{"compound": "trigonal SnSiS4", "space_group": "P3m1, #156", "method": "r2SCAN+D3(BJ)", "formation energy from the elements [eV/atom]": -0.57}
{"compound": "Be3MgS2Te2", "space_group": "R3m", "method": "MACE-MPA-0 (machine-learned potential)", "formation energy from the elements [eV/atom]": -0.72}
{"compound": "trigonal SnGe2S3", "space_group": "P3m1, #156", "method": "PBEsol", "formation energy from the elements [eV/atom]": -0.34}
{"compound": "PtPdCo2Si4", "space_group": "Pm", "method": "PBE", "formation energy from the elements [eV/atom]": -0.55}
{"compound": "rhombohedral In3Ga4As7", "space_group": "R3m, #160", "method": "PBE", "formation energy from the elements [eV/atom]": -0.27}
{"compound": "tetragonal Zr3CN2", "space_group": "I4/mmm, #139", "method": "PBEsol", "formation energy from the elements [eV/atom]": -1.66}
{"compound": "SnNbGe2", "space_group": "Pmm2", "method": "PBE", "formation energy from the elements [eV/atom]": 0.40}
{"compound": "LiNbO3-type lithium tantalate", "method": "SevenNet-0 (machine-learned potential)", "formation energy from the elements [eV/atom]": -2.75, "measured": "formation enthalpy -1419.2 kJ/mol (hexagonal, 298 K)"}
{"compound": "tetragonal nickel monosilicide", "space_group": "P4/mmm, #123", "method": "PET-OMat-S (machine-learned potential)", "formation energy from the elements [eV/atom]": -0.29, "measured": "NiSi (Pnma): formation enthalpy -0.464 eV/atom (298 K)"}
{"compound": "cubic Mo6PtAl", "space_group": "Pm-3, #200", "method": "PBE", "remark": "doubtful: it includes the strain energy of another functional's geometry", "formation energy from the elements [eV/atom]": -0.18}
{"compound": "cubic TlMgLaMoO6", "space_group": "F-43m, #216", "method": "vdW-DF-cx", "formation energy from the elements [eV/atom]": -2.59}
{"compound": "cubic sodium lanthanum titanate", "space_group": "Fm-3m, #225", "method": "LDA", "remark": "doubtful: it includes the strain energy of another functional's geometry", "formation energy from the elements [eV/atom]": -3.34}
{"compound": "RbLiH2", "space_group": "P4/mmm", "method": "r²SCAN", "formation energy from the elements [eV/atom]": -0.06}
{"compound": "cubic PbCaHfSnO6", "space_group": "F-43m, #216", "method": "SevenNet-0 (machine-learned potential)", "formation energy from the elements [eV/atom]": -2.36}
{"compound": "monoclinic CSiGe", "space_group": "Cm, #8", "method": "r2SCAN+SOC", "remark": "doubtful: it includes the strain energy of another functional's geometry", "formation energy from the elements [eV/atom]": 0.39}
{"compound": "monoclinic Zr2TiN3", "space_group": "C2/m, #12", "method": "PET-MAD-S 1.6 (machine-learned potential)", "formation energy from the elements [eV/atom]": -1.94}
{"compound": "Fe6CoPt", "space_group": "P4/mmm", "method": "PBE", "remark": "doubtful: it includes the strain energy of another functional's geometry", "formation energy from the elements [eV/atom]": -0.06}
{"compound": "hexagonal NaSnP", "space_group": "P63mc, #186", "method": "BLYP", "formation energy from the elements [eV/atom]": -0.36}
{"compound": "orthorhombic SnSi2CGe2", "space_group": "Imm2, #44", "method": "LDA", "formation energy from the elements [eV/atom]": 0.18}
{"compound": "orthorhombic ScGaO3", "space_group": "Pnma, #62", "method": "PBEsol", "formation energy from the elements [eV/atom]": -2.76}
{"compound": "trigonal HfSiCSn", "space_group": "P3m1, #156", "method": "PBE", "remark": "doubtful: the cell's symmetry or starting geometry may have kept it from a lower structure", "formation energy from the elements [eV/atom]": 0.51}
{"compound": "Zr2S3Se", "system": "2D sheet", "method": "LDA", "remark": "doubtful: it includes the strain energy of another functional's geometry", "formation energy from the elements [eV/atom]": -1.55}
{"compound": "trigonal La3FeO6", "space_group": "P3m1, #156", "method": "r²SCAN", "remark": "doubtful: it includes the strain energy of another functional's geometry", "formation energy from the elements [eV/atom]": -3.04}
{"compound": "Pb2CGe", "space_group": "Pm", "method": "PBE", "remark": "doubtful: it includes the strain energy of another functional's geometry", "formation energy from the elements [eV/atom]": 0.61}